First-principles data

- Nb2Zr4B3C (space group C2): DFT (r2SCAN) density of electronic states g(E) within roughly 0.2 eV on either side of the Fermi level 0.647 states/eV per atom
- WC-type ZrS: HISS density of electronic states g(E) within roughly 0.2 eV on either side of the Fermi level 0.047 states/eV per atom